Relaxed structures from a DFT study of the aqueous oxidation of the Si-H bond of SiH3-H by peracetic acid with HF; 3 further explicit waters, its parts already together, one-step oxidation

They can include metastable forms and fragments. Learned potentials proposed many of the starting structures.

The reactants' complex (2 C, 1 F, 15 H, 6 O and 1 Si atoms, singlet), relaxed in B3LYP-D4 in a continuum of water:
25
pbc="F F F"
Si -1.831 -2.652 0.249
H -2.207 -1.67 1.293
O 0.218 0.938 -1.327
O 1.147 -0.125 -1.534
C 1.394 -0.861 -0.427
C 2.297 -2.01 -0.752
O 0.927 -0.617 0.667
F 0.322 3.264 1.934
O 1.682 2.868 -0.381
O -2.453 1.303 -0.367
O -0.831 1.182 1.801
H -0.706 -3.49 0.729
H -1.428 -1.94 -0.987
H -2.997 -3.523 -0.047
H 1.674 3.665 -0.933
H 2.746 -1.913 -1.748
H 3.076 -2.075 0.02
H 1.693 -2.93 -0.711
H -1.541 1.259 1.111
H 0.801 1.702 -0.989
H 1.245 3.126 0.462
H -3.132 0.614 -0.444
H -1.704 0.984 -0.907
H -0.19 0.548 1.4
H -0.203 2.351 1.889

The products' complex (2 C, 1 F, 15 H, 6 O and 1 Si atoms, singlet), relaxed in B3LYP-D4 in a continuum of water:
25
pbc="F F F"
Si 0.539 -0.208 -2.508
H 1.466 -0.199 0.985
O 0.355 1.248 -1.735
O 1.65 -1.188 0.94
C 0.603 -1.946 1.211
C 0.864 -3.411 1.027
O -0.485 -1.494 1.562
F -2.869 1.907 0.926
O -2.085 2.276 -1.637
O 1.309 1.447 0.78
O -0.99 1.095 2.142
H 0.096 -0.111 -3.922
H -0.241 -1.277 -1.836
H 1.982 -0.532 -2.451
H -0.56 1.659 -1.71
H 0.03 -4.004 1.42
H 0.983 -3.611 -0.051
H 1.806 -3.694 1.52
H -0.168 1.475 1.747
H -2.11 3.226 -1.828
H -2.408 2.189 -0.711
H 2.105 1.993 0.872
H 1.033 1.495 -0.172
H -0.87 0.125 1.966
H -2.036 1.541 1.464
